r2SCAN predicts that Rh$_6$LaSi$_4$ in P$\bar{6}$m2 has an electrical resistivity along the a axis at room temperature of 23 micro-ohm cm and a c-axis resistivity at room temperature of 19 micro-ohm cm.
r2SCAN predicts that HfMoAs in P-62m has an electrical resistivity along the a axis at room temperature of 110 micro-ohm cm and a c-axis resistivity at room temperature of 35 micro-ohm cm.
r2SCAN gives RuN2 in Pnnm an electrical resistivity along the a axis at room temperature of 22 micro-ohm cm, a ρ (I ∥ b) at room temperature of 35 micro-ohm cm and a c-axis resistivity at room temperature of 52 micro-ohm cm.
r2SCAN predicts that IrPdB in Fdd2 has an electrical resistivity along the a axis at room temperature of 29 micro-ohm cm, a ρ (I ∥ b) at room temperature of 57 micro-ohm cm and a c-axis resistivity at room temperature of 33 micro-ohm cm.
r2SCAN gives InPt$_2$Y in P6$_3$/mmc an electrical resistivity along the a axis at room temperature of 21 micro-ohm cm and a c-axis resistivity at room temperature of 29 micro-ohm cm.
r2SCAN gives Ba5Al5Sn in P-6m2 an electrical resistivity along the a axis at room temperature of 72 micro-ohm cm and a c-axis resistivity at room temperature of 110 micro-ohm cm.
r2SCAN predicts that D024 ZrPd3 in P63/mmc has an electrical resistivity along the a axis at room temperature of 16 micro-ohm cm and a c-axis resistivity at room temperature of 13 micro-ohm cm.
r2SCAN gives SnAgLu in P$\bar{6}$2m an electrical resistivity along the a axis at room temperature of 68 micro-ohm cm and a c-axis resistivity at room temperature of 27 micro-ohm cm.
r2SCAN gives θ-copper dialuminide in I4/mcm an electrical resistivity along the a axis at room temperature of 5.7 micro-ohm cm and a c-axis resistivity at room temperature of 5.4 micro-ohm cm. As measured, CuAl2 (I4/mcm) has a resistivity of 6 μΩ cm.
r2SCAN gives AlInNb$_4$C$_2$ in P$\bar{6}$m2 an electrical resistivity along the a axis at room temperature of 17 micro-ohm cm and a c-axis resistivity at room temperature of 73 micro-ohm cm.
r2SCAN predicts that AgSe$_2$ in Pnnm has an electrical resistivity along the a axis at room temperature of 29 micro-ohm cm, a ρ (I ∥ b) at room temperature of 40 micro-ohm cm and a c-axis resistivity at room temperature of 38 micro-ohm cm.
PBEsol gives L12 Pt$_3$Cr an electrical resistivity along the a axis at room temperature of 23 micro-ohm cm and a c-axis resistivity at room temperature of 65 micro-ohm cm.
PBEsol+SOC gives B11 AuTi an electrical resistivity along the a axis at room temperature of 14 micro-ohm cm and a c-axis resistivity at room temperature of 38 micro-ohm cm.
r2SCAN gives trigonal Al₂TbGe₂ in P-3m1, No. 164 an electrical resistivity along the a axis at room temperature of 13 micro-ohm cm and a c-axis resistivity at room temperature of 110 micro-ohm cm.
r2SCAN gives Ta4WMo in P4/mmm an electrical resistivity along the a axis at room temperature of 11 micro-ohm cm and a c-axis resistivity at room temperature of 21 micro-ohm cm.
PBEsol+SOC predicts that Ga$_2$Au$_2$Sr in P4/nmm has an electrical resistivity along the a axis at room temperature of 27 micro-ohm cm and a c-axis resistivity at room temperature of 84 micro-ohm cm.
r2SCAN predicts that Zn$_2$Rh$_4$MgSi in P4/mmm has an electrical resistivity along the a axis at room temperature of 4.4 micro-ohm cm and a c-axis resistivity at room temperature of 4.9 micro-ohm cm.
r2SCAN predicts that Pt$_8$Ti in I4/mmm has an electrical resistivity along the a axis at room temperature of 13 micro-ohm cm and a c-axis resistivity at room temperature of 11 micro-ohm cm.
PBEsol+SOC gives Sn$_2$La in Cmmm an electrical resistivity along the a axis at room temperature of 30 micro-ohm cm, a ρ (I ∥ b) at room temperature of 44 micro-ohm cm and a c-axis resistivity at room temperature of 41 micro-ohm cm.
r2SCAN predicts that beta-molybdenum monoboride in Cmcm has an electrical resistivity along the a axis at room temperature of 16 micro-ohm cm, a ρ (I ∥ b) at room temperature of 12 micro-ohm cm and a c-axis resistivity at room temperature of 11 micro-ohm cm. In the lab, it shows a resistivity of 25 μΩ cm (β, rhombic).
r2SCAN gives CaAuAl in Pnma an electrical resistivity along the a axis at room temperature of 27 micro-ohm cm, a ρ (I ∥ b) at room temperature of 16 micro-ohm cm and a c-axis resistivity at room temperature of 18 micro-ohm cm.
r2SCAN predicts that TaGe2 in P6222 has an electrical resistivity along the a axis at room temperature of 46 micro-ohm cm and a c-axis resistivity at room temperature of 41 micro-ohm cm. Experimentally, TaGe2 (P6222) has a resistivity of 70.5 μΩ cm (298 K) and a resistivity of 35 μΩ cm (CrSi2 type, 298 K).
r2SCAN gives Nb4NiP in P4/mcc an electrical resistivity along the a axis at room temperature of 88 micro-ohm cm and a c-axis resistivity at room temperature of 52 micro-ohm cm.
r2SCAN predicts that Ga$_2$AuPtLa in P4/nmm has an electrical resistivity along the a axis at room temperature of 32 micro-ohm cm and a c-axis resistivity at room temperature of 110 micro-ohm cm.
PBEsol+SOC predicts that BiZrMg in P4/nmm has an electrical resistivity along the a axis at room temperature of 11 micro-ohm cm and a c-axis resistivity at room temperature of 230 micro-ohm cm.
PBEsol+SOC predicts that Ir$_2$Ni in Immm has an electrical resistivity along the a axis at room temperature of 10 micro-ohm cm, a ρ (I ∥ b) at room temperature of 13 micro-ohm cm and a c-axis resistivity at room temperature of 14 micro-ohm cm.
r2SCAN gives TaNbPt2 in Cmmm an electrical resistivity along the a axis at room temperature of 10 micro-ohm cm, a ρ (I ∥ b) at room temperature of 9.6 micro-ohm cm and a c-axis resistivity at room temperature of 10 micro-ohm cm.
PBEsol+SOC predicts that YRu4Sn6 in I-42m has an electrical resistivity along the a axis at room temperature of 240 micro-ohm cm and a c-axis resistivity at room temperature of 220 micro-ohm cm.
PBEsol+SOC gives SnPd$_5$P in P4/mmm an electrical resistivity along the a axis at room temperature of 20 micro-ohm cm and a c-axis resistivity at room temperature of 17 micro-ohm cm.
PBEsol gives Sc$_5$Ge$_4$ in Pnma an electrical resistivity along the a axis at room temperature of 160 micro-ohm cm, a ρ (I ∥ b) at room temperature of 370 micro-ohm cm and a c-axis resistivity at room temperature of 100 micro-ohm cm.
r2SCAN gives Ni2AlSi in P63/mmc an electrical resistivity along the a axis at room temperature of 4.9 micro-ohm cm and a c-axis resistivity at room temperature of 9.1 micro-ohm cm.
r2SCAN predicts that Ta$_5$Ge$_3$ in I4/mcm has an electrical resistivity along the a axis at room temperature of 32 micro-ohm cm and a c-axis resistivity at room temperature of 35 micro-ohm cm. Measurements on it find a resistivity of 159.9 μΩ cm (α, 298 K).